Formula, Case, Method, Remark, Result
solid La(bipy)(hfac)3, "hypothetical molecular crystal isostructural with the Tb analogue, space group P-1, 4 f.u. per primitive cell, ordered approximation to a disordered crystal", r2SCAN+rVV10//rev-vdW-DF2, the same calculation in rev-vdW-DF2 missed its lab check on differences between like compounds, "ΔE_sub (static, no vibrations) 204.1 kJ mol⁻¹; heat of sublimation at 298 K (approximated as static energy − 2RT) 199.1 kJ mol⁻¹"
sublimation 1/2 Mg2(tBu)4(s) → MgC8H18(g), "molecular solid, P21/c, 4 f.u. per primitive cell", rev-vdW-DF2, this method missed its lab check on differences between like compounds; this functional's sublimation energies depend on the pseudopotentials, "ΔE_sub (static, no vibrations) 113.2 kJ mol⁻¹; heat of sublimation at 298 K (approximated as static energy − 2RT) 108.2 kJ mol⁻¹"
solid Mn(hfac)2(C3H6O)2 (C3H6O has SMILES CC(C)=O), "molecular crystal, space group Cc, an ordered model of a disordered crystal", r2SCAN-D4//rev-vdW-DF2, the same calculation in rev-vdW-DF2 missed its lab check on differences between like compounds, "ΔE_sub (static, no vibrations) 151.2 kJ mol⁻¹; molar sublimation enthalpy Δ_subH_m(298 K) 145.3 kJ mol⁻¹; static sublimation energy (D4 dispersion term only) 79.2 kJ mol⁻¹"
solid Cr(C8H13O3)3 (C8H13O3 has SMILES CC([O-])=CC(=O)OC(C)(C)C), "molecular crystal, space group P21/c, 4 formula units per primitive cell, hypothetical packing copied from the Fe analogue", rev-vdW-DF2, this method missed its lab check on differences between like compounds; this functional's sublimation energies depend on the pseudopotentials, "ΔE_sub (static, no vibrations) 161.9 kJ mol⁻¹; heat of sublimation at 298 K (approximated as static energy − 2RT) 156.9 kJ mol⁻¹; negative of the intermolecular lattice energy 174.2 kJ mol⁻¹; negative of the monomer deformation energy in the crystal (−E_def) -12.3 kJ mol⁻¹"